Computed values

Y₂IrNi (space group Fm3̄m, No. 225), zirconium substitutional on yttrium (Zr_Y), 1 in 16
functional: BEEF-vdW
near-Fermi-level density of states (DOS, window half-width ≈ 0.4 eV): 0.575 states/eV per atom